{"compound": "Hf3SnO8", "space_group": "C2/m", "system": "neutral Hf vacancy (site 1 of 2), 36-atom cell, from the pure elements", "method": "optB88-vdW", "remark": "doubtful: it includes the strain energy of another functional's geometry", "formation enthalpy [eV]": 18.4}
{"compound": "Al4CuAg5", "space_group": "Pm, #6", "system": "Au substitutional on Ag (site 4 of 5), 1 in 20", "method": "r2SCAN meta-GGA", "DOS within ~0.4 eV of EF [states/eV per atom]": 0.251}
{"compound": "SnMgSi2O6", "space_group": "R3, #146", "system": "2D slab, 1 layer", "method": "r²SCAN-L", "remark": "doubtful", "orientationally averaged effective hole mass (harmonic average) [m₀]": 8.090}
{"compound": "Zn4Cu2Mg(0001) surface", "space_group": "R-3m, #166", "system": "12.4 Å film", "method": "mBEEF", "remark": "doubtful: it includes the strain energy of another functional's geometry", "surface energy γ [J/m^2]": 1.0}
{"compound": "CuSc5S8", "space_group": "F-43m, #216", "method": "r²SCAN0", "calculated maximum bandgap in the neighbourhood of the Fermi energy [eV]": 2.995, "calculated energy of the lowest unoccupied state relative to the highest occupied state [eV]": 2.995}
{"compound": "ZrInSn", "space_group": "Cmcm", "system": "(001) surface, 4.2 Å film", "method": "HSE06 hybrid DFT", "calculated bandgap [eV]": 0.0}
{"compound": "InZn2Au2(100) surface", "space_group": "P4/mbm, #127", "system": "7.8 Å film", "method": "HSE06 hybrid DFT", "remark": "doubtful: it includes the strain energy of another functional's geometry", "surface energy γ [J/m^2]": 0.7}
{"compound": "Be2Hf", "space_group": "P6/mmm", "system": "neutral Hf vacancy, 36-atom cell, Hf-rich", "method": "DFT (PBEsol)", "formation enthalpy [eV]": 4.7}
{"compound": "MnCr2WO8", "space_group": "Cmmm", "method": "r2SCAN meta-GGA", "DOS within ~0.4 eV of EF [states/eV per atom]": 0.235, "spin polarisation near the Fermi level [%]": 97.43, "maximum site-projected spin moment [μ_B]": 3.136}
{"compound": "MgCdIn4O8", "space_group": "C2/m", "system": "Ti substituting for In (6-fold site), 1 in 8", "method": "HSE06 hybrid DFT", "remark": "doubtful: it includes the strain energy of another functional's geometry", "substitution energy E_sub [eV]": -3.4}
{"compound": "IrRu2Si3", "space_group": "P4/mmm, #123", "method": "TM", "calculated bandgap [eV]": 0.0}
{"compound": "AlNaH4(101) surface", "space_group": "I41/a, #88", "system": "13.5 Å film", "method": "DFT (PBEsol)", "calculated bandgap [eV]": 4.3}
{"compound": "Cu4SiGe", "space_group": "Imma", "method": "r2SCAN meta-GGA", "formation energy [eV per atom]": 0.1}
{"compound": "La2ZnRhO6", "space_group": "P21/c", "system": "(010) surface, 8.5 Å film", "method": "DFT (PBEsol)", "surface energy γ [J/m^2]": 1.3}
{"compound": "Al5Cu3(100) surface", "space_group": "C2/m, #12", "system": "13.9 Å film", "method": "AM05", "calculated bandgap [eV]": 0.0}
{"compound": "BiF2Cl", "space_group": "Cmcm, #63", "method": "DFT (PBEsol)", "formation energy [eV per atom]": -1.9}
{"compound": "MoRu2", "space_group": "P63/mmc", "method": "r2SCAN meta-GGA", "length of lattice vector a [Å]": 2.741, "unit-cell parameter c [Å]": 13.08, "mass density [g/cm³]": 11.63, "average nearest-neighbor distance [Å]": 2.679, "shortest interatomic distance [Å]": 2.665}
{"compound": "CdZn2Se2Te", "space_group": "Cm", "system": "neutral Zn vacancy (site 3 of 4), 36-atom cell", "method": "r2SCAN meta-GGA", "mean radial displacement of the defect's first coordination shell (positive outward) [Å]": -0.077, "maximum change in position of a host atom [Å]": 0.176}
{"compound": "Mn2AlSi", "space_group": "I4/mmm", "system": "(100) surface, 5.6 Å film", "method": "r2SCAN meta-GGA", "magnetic moment per atom [μB per atom]": 1.6}
{"compound": "CoIrTa", "space_group": "P63/mmc, #194", "method": "HSE06 hybrid DFT", "C33 [GPa]": 578.9, "C44 [GPa]": 128.6, "νH": 0.292}
{"compound": "Ti2ScN3", "space_group": "Immm, #71", "method": "DFT (PBEsol)", "remark": "without LO-TO splitting", "highest optical phonon frequency at Γ [cm-1]": 617}
{"compound": "Pd4AuCu", "system": "(110) film, about 12 Å thick, with Cd for the outermost Au", "method": "DFT (PBEsol)", "DOS within ~0.2 eV of EF [states/eV per atom]": 1.270}
{"compound": "Cu2BaO3", "space_group": "P2/m, #10", "method": "SCAN", "DOS within ~0.4 eV of EF [states/eV per atom]": 0.297}
{"compound": "CuSrP(11-20) surface", "space_group": "P-6m2, #187", "system": "10.1 Å film", "method": "r²SCAN+SOC", "calculated bandgap [eV]": 0.3}